Relaxed structures from a DFT study of interstitial H near the interface of SiO2 on relaxed Si0.25Ge0.75(001)

They can include metastable forms and reference structures, such as a clean host or a free molecule. Learned potentials proposed many of the starting structures, and made any amorphous part.

A periodic cell (Ge140H9O144Si132, charge -1), relaxed in HSE06:
425
Lattice="11.2212 11.2212 0 -11.2212 11.2212 0 0.0683 0.5976 30.4881" pbc="T T T"
O -0.585 5.487 0.107
O -7.393 11.529 0.057
O -0.653 16.858 0.151
O -0.061 0.278 0.348
O -5.802 9.411 0.384
O -0.065 11.524 0.38
Ge 1.7 7.389 0.504
O 5.374 9.29 0.474
O 3.58 11.112 0.474
Ge -4.363 12.429 0.461
Ge 6.674 12.395 0.511
Ge 1.672 18.698 0.539
Si -4.517 6.412 0.735
Si -6.388 16.011 0.742
Si 4.804 16.077 0.729
Si 1.1 1.343 0.792
Si 10.109 10.346 0.836
Si 0.979 12.704 0.816
Si -4.527 17.602 0.757
Si -1.525 4.414 0.889
Si -1.108 10.356 0.86
Si -1.569 15.763 0.924
Si -8.211 11.406 1.567
Si 5.883 8.368 1.736
Si -5.357 8.456 1.651
H -7.782 9.985 1.781
Si 2.764 11.602 1.839
Ge 2.927 5.775 1.886
Ge -5.511 14.104 1.92
Ge 5.667 14.173 1.926
Ge 2.912 17.068 1.884
Ge 0.127 8.619 1.97
Ge 8.354 11.405 2.023
Ge -0.081 2.921 2.102
Ge -2.825 11.414 2.069
Ge -0.145 14.282 2.104
Ge 0.142 19.934 2.065
Ge -2.863 5.723 2.298
Ge -2.904 16.991 2.364
Ge -7.081 12.741 3.242
Ge 1.462 4.369 3.332
Ge 4.292 7.255 3.289
Ge -6.969 7.375 3.255
Ge -4.17 9.832 3.31
Ge 7.059 9.822 3.325
Ge 1.592 10.02 3.324
Ge 4.168 12.85 3.335
Ge 1.466 15.651 3.342
Ge -1.353 7.26 3.421
Ge -9.713 10.253 3.413
Ge -1.358 18.527 3.44
Ge -1.481 12.846 3.53
Ge 9.688 12.824 3.533
Ge -4.206 15.397 3.579
Ge 6.995 15.453 3.582
Si 2.829 2.939 4.718
Ge -5.681 5.822 4.745
Si -8.397 8.707 4.735
Ge -5.647 11.309 4.669
Ge 5.589 11.317 4.682
Ge 0.055 11.369 4.749
Ge 5.561 5.727 4.785
Ge 0.035 5.764 4.768
Si -2.747 8.61 4.811
Si 2.917 8.615 4.757
Si 2.829 14.25 4.769
Ge 0.023 17.022 4.787
Si 8.453 8.609 4.858
Ge 11.118 11.342 4.859
Si -2.81 2.964 4.978
Si -2.781 14.167 4.998
Ge 1.397 1.583 6.132
Si 4.159 4.324 6.14
Ge -4.169 7.181 6.138
Ge 1.47 7.21 6.119
Si -7.009 9.978 6.143
Ge 1.445 12.826 6.141
Ge 1.465 18.47 6.124
Si -1.37 4.382 6.198
Ge 7.039 7.151 6.151
Si -1.363 9.984 6.15
Si 4.232 9.979 6.151
Ge -4.232 12.699 6.175
Ge 6.983 12.723 6.191
Si -1.362 15.609 6.205
Si 4.176 15.632 6.152
Si 9.764 9.98 6.256
Ge 2.818 5.747 7.548
Ge -5.602 8.609 7.533
Ge 0.021 8.595 7.549
Ge 5.619 8.593 7.545
Ge -8.388 11.382 7.54
Ge 2.85 11.382 7.549
Ge -5.638 14.177 7.543
Ge 5.576 14.212 7.538
Ge 0.022 2.991 7.574
Ge -2.77 5.771 7.57
Ge -2.758 11.341 7.569
Ge 8.401 11.356 7.636
Ge 0.026 14.21 7.573
Ge -2.768 16.985 7.586
Ge 2.809 17.012 7.562
Ge 0.003 19.82 7.576
Ge 1.427 4.364 9.008
Ge -7.005 7.208 8.971
Ge -1.402 7.205 8.998
Ge 4.206 7.187 8.963
Ge -9.775 9.976 8.999
Ge -4.171 9.954 8.99
Ge 1.448 9.972 8.991
Ge 7.01 9.951 9.032
Ge -7.032 12.806 9.005
Ge -1.389 12.799 8.984
Ge 4.196 12.822 9.005
Ge 9.826 12.808 8.997
Ge -4.18 15.547 8.98
Ge 1.438 15.588 9.003
Ge 7.046 15.561 8.981
Ge -1.405 18.421 9.018
Ge -0.014 5.751 10.4
Si -2.798 8.592 10.396
Si 2.843 8.579 10.387
Ge -5.588 11.384 10.393
Ge 0.019 11.379 10.406
Ge 5.61 11.392 10.417
Si -8.388 14.22 10.404
Si -2.76 14.186 10.384
Si 2.833 14.223 10.407
Si 8.459 14.199 10.391
Ge -5.62 16.975 10.368
Ge -0.013 16.962 10.405
Ge 5.604 16.985 10.371
Si -2.806 19.811 10.408
Si 2.848 19.81 10.395
Ge 0.017 22.604 10.411
Si -6.985 9.968 11.746
Si -1.42 9.967 11.732
Si -1.422 21.19 11.734
Si -1.408 4.34 11.775
Ge -4.202 7.186 11.771
Ge 1.44 7.16 11.759
Si 4.216 9.965 11.751
Ge -9.771 12.836 11.8
Ge -4.148 12.819 11.788
Ge 1.449 12.833 11.797
Ge 7.072 12.824 11.792
Si -1.407 15.548 11.774
Si -7.017 15.595 11.762
Si 4.21 15.598 11.761
Ge -4.209 18.398 11.773
Ge 1.446 18.377 11.758
Ge -2.805 5.731 13.146
Ge -0.049 8.553 13.087
Ge -8.316 11.388 13.145
Ge -2.808 16.94 13.143
Ge -0.047 19.771 13.081
Ge 0.009 3.017 13.219
Ge 2.819 5.72 13.203
Ge -5.644 8.583 13.192
Ge 5.569 8.578 13.184
Ge -2.741 11.364 13.181
Ge 2.892 11.384 13.151
Ge 8.479 11.368 13.181
Ge 0.01 14.232 13.221
Ge -5.573 14.282 13.157
Ge 5.647 14.283 13.161
Ge 2.826 16.94 13.206
Ge 1.382 9.962 14.421
Ge 1.391 21.18 14.409
Ge -1.394 18.313 14.54
Ge -1.393 7.1 14.551
Ge 4.119 7.204 14.633
Ge -4.136 9.922 14.58
Ge 7.082 9.915 14.567
Ge -6.885 12.83 14.573
Ge -1.386 12.818 14.634
Ge 4.332 12.826 14.57
Ge 9.834 12.824 14.633
Ge 4.128 18.422 14.638
Ge 1.44 4.349 14.724
Ge 1.449 15.564 14.722
Ge -4.231 15.681 14.684
Ge 6.995 15.684 14.679
Si -2.714 8.532 15.939
Si 2.643 8.606 15.927
Si -2.72 19.745 15.926
Si 2.65 19.829 15.924
Ge 0.087 22.568 15.936
Ge 0.086 11.35 15.952
Ge -5.464 11.374 15.998
Ge 5.753 11.364 15.982
Si -8.333 14.104 16.032
Si 2.891 14.095 16.039
Si -2.799 14.236 15.986
Si 8.422 14.244 15.987
Ge 0.004 5.822 16.132
Ge 5.555 5.937 16.136
Ge 0.011 17.042 16.119
Ge 5.565 17.149 16.139
Ge -7.457 10.387 17.027
Ge 3.767 10.38 17.027
Si -0.913 9.524 17.115
Si -9.179 12.099 17.102
Si 2.047 12.091 17.119
Si -0.915 20.735 17.091
Si 0.814 7.836 17.261
Si 7.209 12.771 17.326
Si 0.818 19.057 17.251
Si -4.159 7.388 17.427
Si 7.055 7.39 17.427
Si -4.006 12.78 17.352
Si -6.957 15.527 17.371
Si 4.274 15.517 17.374
Ge -1.319 4.207 17.489
Ge -1.308 15.423 17.466
H -0.298 3.167 17.972
H -0.291 14.38 17.953
O -2.817 12.146 18.324
O 8.417 12.138 18.277
O -3.462 6.286 18.388
O -3.475 17.486 18.364
O 3.3 5.068 18.503
O -4.73 8.548 18.456
O 6.501 8.538 18.479
H -7.267 10.036 18.501
H 3.969 10.026 18.498
Si -5.68 13.903 18.529
Si 5.547 13.883 18.529
O 3.306 16.294 18.492
O -1.344 21.167 18.625
O -1.325 9.972 18.651
O 1.859 12.042 18.779
O -9.377 12.063 18.76
O 1.011 7.702 18.909
O -6.872 12.843 18.927
O 1.008 18.928 18.902
O 4.359 12.834 18.967
Si -2.336 5.5 19.232
Si -2.333 16.711 19.197
Si -2.214 11.095 19.396
Si 9.008 11.091 19.358
O 0.892 16.435 19.616
O 0.914 5.224 19.68
Si -8.292 12.814 19.696
Si 2.928 12.815 19.716
Si 2.383 15.851 19.745
Si 2.402 4.628 19.776
O -1.267 6.59 19.799
O -1.28 17.816 19.762
O 2.295 3.048 19.889
O 2.286 14.272 19.858
O -5.052 14.406 19.935
O 6.236 14.378 19.907
Si 0.332 6.704 19.985
Si -4.562 9.151 19.95
Si 6.662 9.172 19.96
O -3.506 10.364 20.049
O 7.705 10.397 20.028
Si 0.32 17.911 19.956
O 9.98 11.83 20.444
O -3.077 4.824 20.513
O -6.001 9.685 20.494
O 5.215 9.702 20.492
O -1.266 11.842 20.5
O -3.061 16.019 20.474
O -4.074 7.988 20.984
O 7.165 8.05 21.03
Si -4.504 15.49 20.977
Si 6.711 15.459 20.985
O -8.007 12.18 21.135
O 2.968 16.371 21.143
O 5.566 16.598 21.055
O -5.599 16.675 21.06
O 3.026 5.136 21.163
O 3.186 12.227 21.181
O 3.991 7.525 21.282
O 4.003 18.728 21.291
O 0.681 7.17 21.487
O 0.663 18.324 21.473
Si 4.255 5.993 21.714
Si -6.773 8.99 21.746
Si 4.427 9.011 21.736
Si 4.22 17.185 21.71
Si 10.584 11.46 21.911
Si -0.659 11.485 21.971
O -10.248 11.447 22.138
O -1.134 21.168 22.148
O -8.059 9.83 22.221
O 3.128 9.842 22.19
O -1.156 9.974 22.208
O 0.953 11.476 22.192
Si -8.644 11.344 22.346
Si 2.56 11.356 22.376
O -4.328 14.738 22.378
O 6.871 14.675 22.374
Si -4.268 7.962 22.593
Si 6.947 8.052 22.637
O -5.643 8.787 22.916
O 5.536 8.823 22.927
O 9.942 12.461 22.995
O -4.34 6.446 23.131
Si 0.532 6.913 23.071
O -1.298 12.48 23.066
Si 0.487 18.08 23.055
O -4.285 17.761 23.184
O 4.252 5.838 23.32
O -3.028 8.602 23.347
O 4.191 17.022 23.315
O -0.194 5.506 23.369
O 8.134 8.785 23.404
O -0.195 16.658 23.399
Si -1.538 9.13 23.515
Si -1.536 20.375 23.483
O -0.411 8.024 23.74
O -0.527 19.157 23.668
O 1.958 6.974 23.806
O -8.129 11.922 23.764
O 3.107 11.869 23.81
O 1.904 18.203 23.807
Si 6.606 14.231 23.897
Si -4.638 14.302 23.894
O 5.246 13.386 24.047
O -6.019 13.485 24.003
O -1.309 3.453 24.332
O 7.778 13.221 24.348
Si 9.389 13.172 24.331
Si -1.887 13.173 24.401
O -3.493 13.269 24.358
Si 3.237 6.291 24.498
O -1.31 14.654 24.48
Si 3.185 17.508 24.489
Si -1.07 4.997 24.627
Si -4.051 5.889 24.629
Si -1.062 16.211 24.69
Si -4.032 17.166 24.672
O -2.453 5.811 24.799
O -1.606 10.029 24.817
Si -7.114 12.621 24.818
O 6.573 15.606 24.771
O -4.662 15.672 24.775
O -1.417 21.286 24.77
Si 4.109 12.586 24.867
O -2.438 17.039 24.852
O 2.841 4.991 25.35
O 3.95 7.377 25.45
O 2.781 16.221 25.357
O 3.924 18.586 25.427
O -4.7 6.953 25.668
O 6.543 7.001 25.727
O 9.902 12.438 25.677
O -7.973 13.651 25.705
O 3.244 13.67 25.677
O -6.409 11.558 25.823
O -1.464 12.39 25.75
O -0.25 5.175 25.995
Si -1.035 10.862 26.034
Si 10.338 10.917 25.989
O 4.76 11.564 25.955
O -0.222 16.441 26.041
O 0.581 10.745 26.122
O 0.728 22.006 26.112
Si 3.259 3.866 26.423
Si -6.021 7.58 26.399
Si 3.235 15.095 26.411
Si 5.199 7.591 26.455
O -5.964 9.151 26.767
O 5.214 9.155 26.882
Si -6.602 10.604 27.132
O -6.53 15.411 27.088
O 4.66 15.441 27.078
Si 4.498 10.577 27.228
O 9.679 10.327 27.342
O -1.656 10.242 27.391
O 2.889 10.432 27.36
O -8.2 10.517 27.41
Si 1.402 11.01 27.499
Si -9.707 11.05 27.512
O 2.219 3.845 27.629
Si -0.48 5.095 27.584
O 2.2 15.03 27.619
Si -0.465 16.326 27.628
O 5.018 6.71 27.795
O -9.878 12.617 27.803
O 1.296 12.585 27.79
O 5.034 17.956 27.767
O -1.983 5.587 27.949
O -1.965 16.84 27.971
O -0.253 3.574 28.124
O -0.273 14.785 28.135
Si -5.956 16.388 28.235
Si 5.252 16.412 28.221
O 0.591 6.116 28.254
O 6.809 15.99 28.344
O 0.621 17.292 28.349
Si 1.195 2.878 28.396
Si 1.17 14.072 28.381
O -4.389 16.008 28.35
O -5.903 11.179 28.482
Si -0.922 9.726 28.736
O 0.634 10.21 28.677
O 5.015 11.157 28.666
Si -0.839 20.985 28.685
O 0.725 21.451 28.663
O -0.807 19.385 28.82
O -0.875 8.135 28.938
Si -3.134 5.431 29.073
Si -3.127 16.694 29.083
Si 0.204 7.054 29.522
Si 0.213 18.328 29.536
O -3.673 6.828 29.739
H 7.411 13.541 29.741
O -6.673 16.198 29.665
O 4.529 16.243 29.653
H -3.503 13.633 29.8
O -3.682 18.082 29.755
O 9.554 10.362 29.926
O 1.557 14.035 29.938
O 1.536 2.84 29.958
O -1.714 10.387 29.969
Si -5.92 11.449 30.108
O -2.53 4.463 30.241
Si 5.097 11.332 30.306
O -2.52 15.751 30.266
H 2.764 9.006 30.439
H 2.776 20.262 30.451
